Calculated properties

Task: estimate the r2SCAN+rVV10 result for GeCl4 (I-43m).
Answer: crystallographic density D_x 2.14 g/cc, energy relative to the most stable decomposition products 33 meV/atom and cohesive energy (E_coh) 2.98 eV per atom

Q: What does r2SCAN+rVV10 give for AcCdSnH (P3m1)?
A: The crystallographic density D_x is 8.24 g/cc, the energy relative to the most stable decomposition products is -1 meV/atom and the cohesive energy (E_coh) is 3.37 eV per atom.

Task: estimate the r2SCAN+rVV10 result for trigonal NaGe2H2(OH) (P-3m1).
Answer: crystallographic density D_x 3.05 g/cc, energy relative to the most stable decomposition products 89 meV/atom and cohesive energy (E_coh) 3.27 eV per atom

Q: What does r2SCAN+rVV10 give for tetragonal K3BC2N2 (I4/mmm)?
A: The crystallographic density D_x is 2.09 g/cc, the energy relative to the most stable decomposition products is 344 meV/atom and the cohesive energy (E_coh) is 4.48 eV per atom.

Task: estimate the r2SCAN result for hexagonal K2BaPt3P3 (P-6m2).
Answer: crystallographic density D_x 6.86 g/cc, energy relative to the most stable decomposition products 140 meV/atom, cohesive energy (E_coh) 4.23 eV per atom and DOS(E_F) 0.75 per eV per atom

Q: What does r2SCAN+rVV10 give for GaSnO(BO3) (Pmc21)?
A: The crystallographic density D_x is 5.18 g/cc and the cohesive energy (E_coh) is 5.57 eV per atom.

Q: What does r2SCAN+rVV10 give for rhombohedral AgScTe2 (R-3m)?
A: The crystallographic density D_x is 6.41 g/cc, the energy relative to the most stable decomposition products is 62 meV/atom and the cohesive energy (E_coh) is 3.97 eV per atom.

Q: What does r2SCAN+rVV10 give for orthorhombic Cs3AgAuI5 (Pnma)?
A: The crystallographic density D_x is 5.10 g/cc, the energy relative to the most stable decomposition products is 38 meV/atom and the cohesive energy (E_coh) is 2.78 eV per atom.

Q: What does r2SCAN+rVV10 give for monoclinic HgSb2S4 (C2/m)?
A: The crystallographic density D_x is 4.80 g/cc and the cohesive energy (E_coh) is 2.92 eV per atom.

Task: estimate the PBE result for orthorhombic ScPtSi (Pnma).
Answer: crystallographic density D_x 8.84 g/cc, energy relative to the most stable decomposition products -49 meV/atom, cohesive energy (E_coh) 5.93 eV per atom and DOS(E_F) 0.39 per eV per atom

Q: What does r2SCAN give for orthorhombic Nb7B6C3 (Cmmm)?
A: The crystallographic density D_x is 7.39 g/cc, the energy relative to the most stable decomposition products is -18 meV/atom, the cohesive energy (E_coh) is 7.33 eV per atom and the DOS(E_F) is 0.18 per eV per atom.

Task: estimate the r2SCAN result for LuPdCd (P-62m).
Answer: crystallographic density D_x 10.59 g/cc, energy relative to the most stable decomposition products -4 meV/atom, cohesive energy (E_coh) 3.86 eV per atom and DOS(E_F) 0.67 per eV per atom

Q: What does r2SCAN give for thortveitite-type calcium pyroarsenate?
A: The crystallographic density D_x is 3.59 g/cc, the energy relative to the most stable decomposition products is 9 meV/atom and the cohesive energy (E_coh) is 4.98 eV per atom.

Task: estimate the r2SCAN result for hexagonal CaPd2H2 (P6/mmm).
Answer: crystallographic density D_x 6.43 g/cc, cohesive energy (E_coh) 3.43 eV per atom and DOS(E_F) 0.234 per eV per atom

Q: What does r2SCAN give for beta1-Mg3In?
A: The crystallographic density D_x is 3.51 g/cc, the energy relative to the most stable decomposition products is -9 meV/atom, the cohesive energy (E_coh) is 2.00 eV per atom and the DOS(E_F) is 0.40 per eV per atom.

Q: What does r2SCAN give for hexagonal Th2SnPo (P-6m2)?
A: The crystallographic density D_x is 9.39 g/cc, the energy relative to the most stable decomposition products is 126 meV/atom, the cohesive energy (E_coh) is 5.01 eV per atom and the DOS(E_F) is 0.58 per eV per atom.